DFT results

With r²SCAN+rVV10 on r²SCAN geometries, we obtain for an extra Co atom in organosilicate glass (SiCOH) with two methyl groups to three Si (charge -1, Fermi level at mid-gap, mean over cells' lowest sites) (remark: not checked against measurements; the glass is a bond-switching model) a solution energy (against bulk Co) of 5.16 eV and a solution energy (against a free Co atom) of 0.27 eV. With HSE06 on r²SCAN geometries, we obtain for Ce-doped SnO2 (P42/mnm, 6.25% of Sn sites substituted, 1.7×10²¹ cm⁻³) (periodic array of neutral dopants, at the undoped r2SCAN lattice, no spin-orbit coupling) (remark: this method missed its lab check) a theoretical change in the band gap on doping (between the host-like band edges) of 0.378 eV. With transition-state theory on rev-vdW-DF2//r²SCAN+rVV10 (no better than guessing on published processes), we obtain for the initial uptake of bis(ethylbenzene)molybdenum after the inhibitor butanal (100 Pa; a layer with a one-molecule gap in each cell wherever it stays) on bare TiN(100) versus amorphous Al2O3 with 7.2 OH per nm² (precursor at 10 Pa) (remark: this method missed its lab check on sticking probabilities; first steps on ideal surfaces, not a film's selectivity; one patch of a glass that a learned potential made; the limits are for a further step that takes 1 s or no time; the slab has a lower form; this approach missed its lab check on selectivity; uptake on Al2O3 is rough; uptake on TiN(100) is rough) a lower limit of log10 of the uptake rate on TiN(100) over that on Al2O3 (250 °C) of -5.3, a lower limit of log10 of the uptake rate on TiN(100) over that on Al2O3 (350 °C) of -3.9, a upper limit of log10 of the uptake rate on TiN(100) over that on Al2O3 (250 °C) of -2.0 and a upper limit of log10 of the uptake rate on TiN(100) over that on Al2O3 (350 °C) of 1.1. With HSE06 (partly with r²SCAN force constants) + T-matrix and Boltzmann transport, we obtain for the Gd_Si defect in diamond cubic Si (space group Fd-3m, cubic) (charge +1, Gd relaxed off the site, no free-carrier scattering) (remark: the same calculation in r2SCAN missed its lab check on dopants that give free carriers; from a small supercell, whose images affect the defect strongly) a lattice thermal conductivity at 300 K (1e17 defects/cm³) of 171 W/(m K), a lattice thermal conductivity at 300 K (1e18 defects/cm³) of 157 W/(m K), a lattice thermal conductivity at 300 K (1e19 defects/cm³) of 112 W/(m K) and a lattice thermal conductivity at 300 K (1e20 defects/cm³) of 46.3 W/(m K). With r2SCAN, we obtain for a near-interface As dangling-bond trap with Al, Ga and In back bonds (one of each) for Al2O3 on As-terminated In0.5Ga0.5As(001) (1.0 Å into the In0.5Ga0.5As from interface 2, the lower As-terminated (001) face of In0.5Ga0.5As against Al2O3, total charge 0, reaction: As• + H2 → As-H + H) (remark: one path at one site in one model; the released atom ends up bonded, not free; the end is hardly a minimum; only H's modes are counted, with one too many at the saddle; not checked against measurements) a zero-point correction to the forward barrier (with hydrogen) of -0.083 eV, a zero-point correction to the forward barrier (with deuterium) of -0.059 eV, a zero-point correction to the reverse barrier (with hydrogen) of -0.067 eV, a zero-point correction to the reverse barrier (with deuterium) of -0.047 eV, a zero-point correction to the reaction energy (with hydrogen) of -0.017 eV and a zero-point correction to the reaction energy (with deuterium) of -0.012 eV. Calculations on an ordered monolayer of the aminosilane C22H49NSi (O-H* + R-SiMe2(NMe2) → O-SiMe2R* + HNMe2, R = octadecyl) on α-quartz SiO2(0001) slab with a geminal hydroxyl coverage of 9.7 OH/nm² (3.25 molecules per nm², 2 per cell) with optB88-vdW on rev-vdW-DF2 geometries (remark: not checked against measurements) yield a reaction energy per molecule (from the uncoated surface and the gas, negative if favourable) of -2.09 eV. Calculations on the W_Ga defect in zinc-blende GaP (space group F-43m, cubic) (net spin 1 μB at charge 0 and 0 μB at charge -1) with r2SCAN (remark: this method missed its lab check) yield a transition level above valence band (0/-1) of 1.21 eV and a transition level below conduction band (0/-1) of 0.64 eV. Calculations on the gas-phase dissociative ionization e⁻ + HfCpF3 → HfF3⁺ + Cp + 2 e⁻ with ωB97M-V//ωB97X-D3(BJ) (remark: not checked against measurements) yield a thermochemical threshold energy at 0 K of 12.43 eV.